DFT results

[r²SCAN] initially bare Si(100), with buckled dimers (p(2×2)), then modified (added Cl: 3.4 per nm²), recoil ejection of Cl from the surface, kick along the outward normal to the Cl atom, which has 1 Cl-Si bond to the surface and is outermost, 1.18 nm² cell at 0 K: Cl–Si internuclear separation for the bond holding it to the surface before the recoil is applied = 2.06 Å, Bader effective charge of the struck chlorine atom before momentum transfer = -0.74 e